Calculated properties

When Pd_Al in fluorite-type platinum dialuminide (Fm3̄m, cubic) (site fraction 1/16) is calculated with DFT-PBEsol, the DOS near EF (about ±0.4 eV) is 0.400 states/eV per atom.
When neutral V_Ge (site 6 of 7) in rhombohedral Ge₁₁Si (R3, rhombohedral) (periodic cell with 48 atoms) is calculated with DFT (r2SCAN), the average nearest-neighbor outward relaxation at the defect site is -0.283 Å and the maximum host-atom displacement Δr_max is 0.430 Å.
We ran DFT-PBEsol on neutral V_F (site 1 of 3) in monoclinic CuF₅Zn (C2/c, monoclinic) (28-atom supercell, elemental reference states) (remark: not the ground state) and found that its energy of formation is 1.28 eV.
We ran PBE0 on Fe substituting for Cu in RaCuB2O5 (C2) (1 in 6) (remark: doubtful) and found that its calculated widest gap in the density of states around EF is 2.719 eV.
When rhombohedral BaNiSn₂ (R3̄m, rhombohedral) is calculated with rMS-RPBEl (remark: doubtful: it includes the strain energy of another functional's geometry), the E_form is -0.49 eV per atom.
We ran r²SCAN+SOC on neutral V_Sr in cubic InSnSr₂ (Fm3̄m, cubic) (periodic cell with 32 atoms) and found that its DOS near EF (about ±0.4 eV) is 0.560 states/eV per atom.
We ran PET-OMat-S (machine-learned potential) on monoclinic CoCu₂Ni (C2/m, monoclinic) and found that its E_form is 0.13 eV per atom.
When Zr substituting for Zn (site 2 of 2) in 4H-ZnS (P63mc) (1 in 16) is calculated with DFT (LDA) (remark: doubtful: the moment doesn't fit the electron count, so bands are partly filled on this k-mesh), the total spin moment ms of the cell is 1.833 μ_B and the maximum atom-resolved spin moment is 0.934 μ_B.
We ran DFT-PBEsol on N_O (site 4 of 4) in monoclinic BiGdO₃ (Cm, monoclinic) (dopant: N, 8.33%) and found that its total spin moment ms of the cell is 29 μ_B and its maximum atom-resolved spin moment is 6.845 μ_B.
When the (101) surface of Nb5S4 (I4/m) (6.2 Å film) is calculated with DFT (r2SCAN), the electron work function is 3.70 eV.
When neutral As_In (site 4 of 7) in monoclinic As₃In₇P₄ (Cm, monoclinic) (42-atom supercell, elemental reference states) is calculated with hybrid DFT (HSE06) (remark: doubtful: it includes the strain energy of another functional's geometry), the energy of formation is 2.21 eV.
We ran AM05 on neutral V_Hf in cubic Ag₃HfS₄ (P4̄3m, cubic) (32-atom supercell, elemental reference states) (remark: doubtful: it includes the strain energy of another functional's geometry) and found that its energy of formation is 7.88 eV.
When neutral Au_Cu in monoclinic Au₆Cu₂Ga (C2/m, monoclinic) (36-atom supercell, elemental reference states) is calculated with DFT-PBEsol, the energy of formation is 0.21 eV.
When neutral V_Ti (site 1 of 2) in trigonal Mo₂SSe₇Ti₂ (P3m1, trigonal) (periodic cell with 36 atoms) is calculated with r²SCAN+D3(BJ) (remark: doubtful: the cells may differ in a second way, such as a distortion that only some of them made, so their differences needn't come from the stated change), the DOS near EF (about ±0.4 eV) is 0.312 states/eV per atom.
When ZrTaNb2 (P4/mmm) is calculated with DFT-PBEsol, the DOS near EF (about ±0.4 eV) is 1.469 states/eV per atom, the arithmetic mean of the Voigt and Reuss shear moduli is 32.55 GPa, the Young's modulus (Voigt–Reuss–Hill average) is 91.04 GPa, the elastic stiffness coefficient c11 is 210.6 GPa, the elastic stiffness coefficient c12 is 128.1 GPa and the elastic stiffness coefficient c13 is 120.6 GPa.
We ran DFT (LDA) on neutral S_Pb (site 2 of 3) in monoclinic Mg₂Pb₅S₇ (C2/m, monoclinic) (periodic cell with 42 atoms) and found that its calculated widest gap in the density of states around EF is 0.364 eV and its calculated energy separation between the highest filled and lowest empty states is 0.000 eV.
We ran DFT-PBEsol on the orthorhombic Ge₂NiSr(100) surface (Cmmm, orthorhombic) (4.1 Å thick film) (remark: doubtful: the cells may differ in a second way, such as a distortion that only some of them made, so their differences needn't come from the stated change) and found that its surface energy σ is 0.99 J m⁻².
When Hf15NbRh4Zn4 (I4mm) is calculated with DFT (r2SCAN), the DOS near EF (about ±0.4 eV) is 0.598 states/eV per atom.
When monoclinic Ge₁₁Sn (Pm, monoclinic) is calculated with hybrid DFT (HSE06), the DOS near EF (about ±0.4 eV) is 0.021 states/eV per atom.
When neutral V_C in hexagonal C₂N₄TaZr₅ (P6̄m2, hexagonal) (periodic cell with 48 atoms) is calculated with hybrid DFT (HSE06), the DOS near EF (about ±0.4 eV) is 0.211 states/eV per atom.
We ran PET-OMAD-S (machine-learned potential) on monoclinic BiCuSnTe₃ (P2₁/m, monoclinic) and found that its bulk modulus B0 is 33 GPa.
When neutral V_O (site 2 of 8) in triclinic O₈Se₂SrU (P1̄, triclinic) (periodic cell with 24 atoms) is calculated with hybrid DFT (HSE06), the calculated widest gap in the density of states around EF is 2.257 eV, the calculated energy separation between the highest filled and lowest empty states is 0.728 eV, the total spin moment ms of the cell is 2 μ_B and the maximum atom-resolved spin moment is 1.940 μ_B.
When Rh_Nb in monoclinic aluminum niobate (site fraction 1/6) is calculated with HISS, the calculated widest gap in the density of states around EF is 3.010 eV, the calculated energy separation between the highest filled and lowest empty states is 3.010 eV, the total spin moment ms of the cell is 2 μ_B and the maximum atom-resolved spin moment is 0.854 μ_B.
We ran DFT (LDA) on neutral Si_Se (4-fold site) in tetragonal Se₂Si₂TiZr (P4mm, tetragonal) (24-atom supercell, elemental reference states) and found that its energy of formation is 1.78 eV.